Simulation summary

We ran GGA-PBEsol on ZnAu2Ga in P63/mmc and found that its DOS near E_F (about ±0.2 eV) is 0.196 states/eV per atom.
We ran PET-OMat-S (machine-learned potential) on GaFe5Si2 in #139 and found that its average volume per atom is 10.9 Å^3/atom.
When CaHF in F-43m is calculated with r²SCAN, the computed bandgap is 5.15 eV.
When AgPdZr in #107 is calculated with r²SCAN, the B_0 is 143 GPa.
When Ti2ZrGeO8 in #8 is calculated with GGA-PBEsol, the average volume per atom is 11.9 Å^3/atom.
When CSe2 in P42/mnm is calculated with HISS, the average electron effective mass is 1.19 mₑ.
When ZrTi4Se10 in #164 is calculated with r2SCAN+D3(BJ), the unit-cell parameter a is 3.592 Å, the lattice parameter c is 30.19 Å, the volumetric mass density is 5.277 g/cm^3 and the average nearest-neighbor distance is 2.578 Å.
We ran SCAN+rVV10 on Mo2Si3 in #116 and found that its DOS near E_F (about ±0.4 eV) is 0.546 states/eV per atom.
When Sr2Mn4PbSi3 in Amm2 (on the lattice of Sr2Mn4Si3Ge) is calculated with GGA-PBEsol, the net magnetic moment μ is 0.75 μB per atom.
We ran r2SCAN+rVV10 on Sn2SeTe in #31 (+0.8% [100] uniaxial strain) and found that its unit-cell parameter a is 4.306 Å, its lattice parameter b is 11.90 Å, its lattice parameter c is 4.698 Å, its volumetric mass density is 6.128 g/cm^3, its average nearest-neighbor distance is 2.848 Å and its shortest bond length from Sn to its first coordination sphere is 2.734 Å.
We ran GGA-PBEsol on InCuSbTe4 in #74 and found that its DOS near E_F (about ±0.4 eV) is 0.562 states/eV per atom, its Hill shear modulus is 10.09 GPa, its E_Hill is 28.47 GPa, its VRH Poisson's ratio is 0.410, its speed of sound (longitudinal, polycrystalline) is 3.202 km/s and its transverse sound velocity v_t of the polycrystalline aggregate is 1.250 km/s.
We ran GGA-PBEsol on WMo2Ge2Si4 in C2/m and found that its DOS near E_F (about ±0.2 eV) is 0.112 states/eV per atom.